Simulation summary

HSE06 run on magnesium oxide (space group Fm-3m), H(O), q = +1 finished: H–Mg distance to the 6 nearest Mg neighbors = 2.19 Å, H–Mg stretching force constant for the 6 nearest Mg neighbors = -0.4 eV/Å²